DFT results

formula; theory; remark; result
a single Cu adatom on Cu(111) with Ge in a quarter of its top layer; transition-state theory on r²SCAN+rVV10; "not checked against measurements; the added element's arrangement is assumed; only a scale, as the barrier is under 3 kT"; "hopping rate per path in the easiest direction at 250 °C 1.5e+11 s⁻¹; hopping rate per path in the easiest direction at 400 °C 2.6e+11 s⁻¹"
single Cu atom adsorbed on a pseudomorphic Pt bilayer on Ru(0001); transition-state theory on PBEsol with r²SCAN+rVV10's prefactor; "not checked against measurements; the added element's arrangement is assumed"; "hopping rate per path in the easiest direction at 25 °C 4.4e+09 s⁻¹; hopping rate per path in the easiest direction at 100 °C 1.6e+10 s⁻¹; hopping rate per path in the easiest direction at 250 °C 6.6e+10 s⁻¹"
single Ru adatom on the Mo(110) surface alloy with 25 at.% Zn in the outermost layer; transition-state theory on PBEsol with r²SCAN+rVV10's prefactor; "not checked against measurements; the added element's arrangement is assumed"; "hopping rate per path in the easiest direction at 25 °C 3.4e-09 s⁻¹; hopping rate per path in the easiest direction at 100 °C 4.9e-05 s⁻¹; hopping rate per path in the easiest direction at 250 °C 2.7 s⁻¹; hopping rate per path in the easiest direction at 400 °C 1200 s⁻¹"
single Ru adatom on the W(110) surface alloy with 25 at.% Sn in the outermost layer; transition-state theory on RPBE with r²SCAN+rVV10's prefactor; "not checked against measurements; the added element's arrangement is assumed"; "hopping rate per path in the easiest direction at 25 °C 9.4e-12 s⁻¹; hopping rate per path in the easiest direction at 100 °C 4.3e-07 s⁻¹; hopping rate per path in the easiest direction at 250 °C 0.086 s⁻¹; hopping rate per path in the easiest direction at 400 °C 75 s⁻¹"
one Ru atom adsorbed on Co(0001) containing 25 at.% Ru in the topmost layer; transition-state theory on RPBE; "not checked against measurements; the added element's arrangement is assumed"; "hopping rate per path in the easiest direction at 25 °C 950000 s⁻¹; hopping rate per path in the easiest direction at 100 °C 1.8e+07 s⁻¹; hopping rate per path in the easiest direction at 250 °C 5e+08 s⁻¹; hopping rate per path in the easiest direction at 400 °C 3.2e+09 s⁻¹"